First-principles data

compound; space group; system; theory; remark; result; measured
tetragonal TiRu₂Al; #123; -; PBEsol; -; formation energy -0.73 eV per atom; -
Pb₃Br₄Cl₂; -; 2D slab; PBE; doubtful: the cell and its end members may not have kept one structure; energy of mixing from PbBr2 and PbCl2 as such sheets 0.488 meV/atom; -
Mg2ZnPAs; P3m1; neutral As-on-Zn antisite, 30-atom cell; PBE; -; "mean outward shift of the defect site's first shell of neighbours 0.141 Å; largest shift of a host atom 0.172 Å"; -
monoclinic InGa₂AlO₆; #8; substitutional Si on the Ga site (site 1 of 2), 1 out of 6; PBEsol; -; substitution energy -0.99 eV; -
monoclinic MgZnO₂; #8; -; PBE; -; "calculated widest gap near the Fermi level 1.883 eV; calculated gap between filled and empty levels 1.883 eV"; Mg0.5Zn0.5O (alloy): band gap 4.5 eV (film, metastable solid solution)
monoclinic Ga₃Al₂As₄Sb; #8; substitutional Pb on the Ga site (site 3 of 3), 1 out of 9; r2SCAN; doubtful: it includes the strain energy of another functional's geometry; substitution energy 1.53 eV; -
B2 NiMn; #221; (110)-oriented surface, 4.1 Å thick layer; PBE; -; "mean distance to the nearest neighbour 2.447 Å; distance between the film's outermost nuclei 2.195 Å; shortest distance between two atoms 2.447 Å"; -
wurtzite cadmium telluride; #186; -; PBE; -; formation energy -0.46 eV per atom; CdTe (F-43m): formation enthalpy -92.5 kJ/mol (single crystal, 298 K)